Crystal & Space group & System & Functional & Calculated lowest direct band-gap energy E$_{dir}$ [eV] \\
\hline
SO2 & Aea2 & +1% uniaxial strain along [010] & rev-vdW-DF2 & 3.199 \\